Computed values

At the PBEsol level, wurtzite Al0.83Sc0.17N with Gd on 12.5% of the cation sites (stress-free, one quasi-random Al34Sc8Gd6N48 cell, uniform polarization reversal through the layered hexagonal structure) (remark: not checked against measurements) shows a polarization reversal barrier of 122.9 meV per formula unit and an energy of the polarization-reversed state with respect to the starting state, for a fixed dopant arrangement of -0.9 meV per formula unit.

According to ωB97M-V//PBE0-D3(BJ), the gas-phase reaction GaMe2(StBu) → GaMe2 + StBu (remark: not checked against measurements) has a BDE_298 of 350.2 kJ mol⁻¹, a Gibbs free energy of reaction at 298 K and 1 bar of 297 kJ mol⁻¹, a Gibbs free energy of reaction at 500 K and 1 bar of 259 kJ mol⁻¹ and a Gibbs free energy of reaction at 700 K and 1 bar of 221 kJ mol⁻¹.

According to optB88-vdW on rev-vdW-DF2 geometries, an ordered monolayer of the phosphonic acid C8H19O3P (R-PO(OH)2 → RPO3H* + H*, R = octyl, H* on a surface anion) on bare rutile TiO2(110) (5.23 molecules per nm², 2 per cell) (remark: this kind of calculation missed its lab check; sensitive to the slab's thickness; such changes were mostly too negative; not every molecule is bonded to the surface; protons moved, so the layer isn't quite the equation's product) has a ΔΦ (vacuum level shift, no band bending) of -1.15 eV.

At the r2SCAN+rVV10//rev-vdW-DF2 level, the reaction CH3CH2CH* → CH3CH2C* + H* on Ni/Si-terminated NiSi(111) (remark: not checked against measurements) shows a reaction energy with each species adsorbed separately of -0.02 eV.

At the r²SCAN level, an O atom (bonded to 2 In and 1 Ga; 3.14 Å from the defect) at an O vacancy (charge +2; the missing O was bonded to 3 In; nearest metals In at 2.4 Å, In at 2.6 Å, In at 2.9 Å, In at 2.9 Å and Zn at 3.2 Å) in a-InGaZnO (In:Ga:Zn = 10:1:1) (remark: such values missed their lab check; a learned potential made the glass; the sign means little, as η is near 1) shows a C_Q(¹⁷O) of 4.57 MHz and an EFG asymmetry parameter η of 0.95.

At the r2SCAN ΔSCF on r2SCAN+rVV10 geometries level, a C atom (in C4H10Ga; bonded to 3 H and C; C-C 1.53 Å) of reacted GaEt3 (split into C4H10Ga (on Mo) and C2H5 (on Mo)) on bare (110)-oriented molybdenum surface (coverage 0.89 per nm²) (remark: not checked against measurements; other products may be lower; a charge-transfer final state, so the main line may lie higher) shows a shift in carbon 1s binding energy from that of C bonded to 3 H and C in triethylgallium (TEG) vapor, once the pre-adsorption surface work function is added of -1.01 eV and a final-state (screening) part of the C 1s shift (relative to C bonded to 3 H and C in gaseous GaEt3, after adding the adsorbate-free surface's work function) of -1.82 eV.

At the rev-vdW-DF2 on r2SCAN+rVV10 geometries level, single-atom Sc on a suspended graphene monolayer with a 21.8° misorientation tilt grain boundary built from pentagons and heptagons (remark: not checked against measurements) shows a ΔE‡ for passage through the sheet, relative to the landing site of 5.67 eV.

According to r2SCAN molecular dynamics, the recoil ejection of AlF from the surface of fluorinated α-Al2O3(0001), with 5.1 terminal F and 5.1 bridging F per nm² (kick along the outward normal to the group AlF as a whole, which has 2 Al-O and 1 Al-F bonds to the surface and whose Al lies 1.61 Å below the highest atom, 1.37 nm² cell at 0 K, one trajectory after a recoil of 14.15 eV) has an atomic-sphere magnetic moment of the AlF group at t = 7.04 fs of 0.00 μB, an atomic-sphere magnetic moment of the AlF group at t = 14.48 fs of 0.00 μB, an atomic-sphere magnetic moment of the AlF group at t = 23.37 fs of 0.00 μB, an atomic-sphere magnetic moment of the AlF group at t = 37.62 fs of 0.37 μB, an atomic-sphere magnetic moment of the AlF group at t = 50.63 fs of 0.35 μB and an atomic-sphere magnetic moment of the AlF group at t = 66.79 fs of 0.32 μB.

According to r²SCAN, an O atom (bonded to 1 In, 1 Ga and 2 Zn; 3.24 Å from the defect) at interstitial H (charge +1; as a hydroxyl; nearest metals Zn at 2.5 Å, Ga at 2.7 Å, In at 2.8 Å, Zn at 2.9 Å and Zn at 3.0 Å) in amorphous InGaZnO4 of low density (5.53 g/cm³) (remark: such values missed their lab check; a learned potential made the glass) has a C_Q(¹⁷O) of 3.05 MHz and an EFG asymmetry parameter η of 0.72.

At the PBEsol ΔSCF on r2SCAN+rVV10 geometries level, a C atom (in C2H7AlN; bonded to 2 H, C and Al) of the adsorbed product of the step O-AlEt2* + NH3 → O-AlEt(NH2)* + C2H6 (earlier: AlEt3 monomer binds at O-H and loses Et as C2H6) on (101)-oriented α-cristobalite SiO2 with a single-silanol surface concentration of 4.9 × 10¹⁴ cm⁻² (coverage 0.61 per nm²) (remark: its lab check passed, but had no case like this; the product may have lower forms) shows a binding energy Eb of the carbon 1s level with respect to the vacuum level of the surface without adsorbates (calibrated to one measured line) of 289.11 eV.

According to RPBE on rescaled r2SCAN geometries, C bound to the Zr vacancy in ZrN (Fm-3m, cubic) (C next to 1 N, host N displaced off the lattice sites, including the vacancy's formation, C taken from diamond, removed Zr referred to the pure element) (remark: not checked against measurements) has an E_sol (no ZPE) of 5.32 eV.

At the ωB97M-V//ωB97X-D3(BJ) level, the gas-phase dissociative ionization e⁻ + InMeI2 → InI2 + CH3⁺ + 2 e⁻ (remark: not checked against measurements) shows a thermochemical threshold Eth(0 K) of 12.28 eV.